DFT results

Tl2NbO3F (space group I4mm) | r2SCAN+rVV10 | theoretical band gap 2.14 eV
BaMn2Bi2 (space group I4/mmm) | DFT-HSE06 | theoretical band gap 0.68 eV
UNF (space group P4/nmm) | DFT-r2SCAN | theoretical band gap 0.52 eV
AuAsF7 (space group Imma) | DFT-HSE06 | theoretical band gap 2.64 eV
La2RuAgZn (space group P21/m) | DFT-r2SCAN | theoretical band gap 0.00 eV
MgCeNaBr6 (space group P-31c) | r2SCAN+U | theoretical band gap 2.14 eV
GaInO2 (space group R-3m) | DFT-HSE06 | theoretical band gap 0.00 eV
UAuTlS3 (space group Cmcm) | DFT-HSE06 | theoretical band gap 1.63 eV
SrCaHf2O6 (space group Imm2) | DFT-HSE06 | theoretical band gap 5.76 eV
IrLiNaCl6 (space group P-31c) | DFT-HSE06 | theoretical band gap 0.90 eV
GaNiLa3 (space group C2/m) | DFT-r2SCAN | theoretical band gap 0.00 eV
Ir2CaGe2 (space group P4/nmm) | DFT-HSE06 | theoretical band gap 0.00 eV
Cs2Li2SrF7 (space group C2/m) | DFT-HSE06 | theoretical band gap 0.00 eV
Zr2MnNaF11 (space group C2/m) | DFT-HSE06 | theoretical band gap 5.58 eV
Be2ThBa2As4 (space group C2/m) | DFT-HSE06 | theoretical band gap 0.60 eV
InMn8Ti3 (space group Cm) | DFT-r2SCAN | theoretical band gap 0.00 eV
Mg7Ba3Ge4 (space group C2/m) | DFT-r2SCAN | theoretical band gap 0.00 eV
Nb2O14S3 (space group Pna21) | DFT-r2SCAN | theoretical band gap 3.54 eV
half-Heusler CoTiAs (space group F-43m) | DFT-HSE06 | theoretical band gap 1.75 eV
FeMnYB2 (space group I-4m2) | DFT-r2SCAN | theoretical band gap 0.00 eV
Cd2TeSe (space group P-4m2) | DFT-HSE06 | theoretical band gap 1.35 eV
YLuO3 (space group Pnma) | DFT-r2SCAN | theoretical band gap 4.97 eV
Rb3ErY2S6 (space group C2/m) | DFT-HSE06 (remark: 4f levels left out) | theoretical band gap 3.25 eV
La3SbPN (space group P21/m) | DFT-HSE06 | theoretical band gap 0.09 eV